* IrNi [P4/mmm]: rSCAN N(E) within ~0.4 eV of EF 1.204 states/eV per atom
* CFe2In2Se [P4mm], Sb-for-Se substitution, 1 out of 4: PBEsol ΔE_sub 0.5 eV
* β-silicon nitride [P63/m], (0001) surface, film thickness 7.3 Å: PBE E_vac − E_CBM 3.9 eV [measured: Si3N4 (amorphous): electron affinity 2.1 eV]
* Cd3SSe2 [Cmc21], (0 1 0) surface, film thickness 7.4 Å: PBEsol valence band maximum below the vacuum level 5.8 eV
* AlGaIn2N4 [P3m1], neutral Al on the Ga site, 32-atom host supercell, chemical potentials taken from the elemental phases: SevenNet-l3i5+D3(BJ) (machine-learned potential) E_f -1.6 eV
* GeNi8Si3 [Pm], neutral Ni vacancy (site 6 of 8), 24-atom host supercell, chemical potentials taken from the elemental phases: PBEsol E_f 0.9 eV
* zinc-blende scandium mononitride [F-43m]: MACE-MPA-0 (machine-learned potential) maximum phonon frequency at Γ (simulation cell) 580.5 1/cm
* B27 titanium monosilicide, (0 0 1) surface, film thickness 5.0 Å: PBE work function Φ 4.3 eV
* E-phase NiSiTi, (1 0 0) surface, film thickness 12.3 Å: PBE+rVV10L work function Φ 4.8 eV
* AlAs2Sc [R-3m], S-for-As substitution, 7.14% S doping: PBE cell parameter a 3.794 Å, unit-cell parameter c 18.89 Å, mean distance between the dopant and its 6 nearest neighbours 2.737 Å, per-atom volume change ΔV/V0 -0.376 %
* TiWGe2Si2 [C2]: PBEsol N(E) within ~0.4 eV of EF 0.397 states/eV per atom
* aluminum monoselenide [C2/m], ultrathin sheet, layer count 1: HSE06@PBE calculated energy gap 2.3 eV